Simulation summary

Calculations on CuGaAl₄Se₈ (P4̄2m, #111) with DFT-r2SCAN yield a κL along a at room temperature (BTE, r2SCAN) of 7.03 W/m-K, a b-axis κl at room temperature obtained by solving the BTE with the r²SCAN functional of 7.03 W/m-K, a c-axis lattice thermal conductivity at room temperature from the Boltzmann transport equation with r2SCAN of 4.12 W/m-K, a r2SCAN BTE mean free path Λ50 at 50% thermal conductivity accumulation at room temperature of 105.7 nm, an average LTC at room temperature excluding isotope scattering, from r2SCAN Boltzmann transport calculations of 6.20 W/m-K and a four-phonon (4ph) share of scattering among the phonons responsible for heat transport at room temperature from the Peierls–Boltzmann equation in r2SCAN of 9.9 %.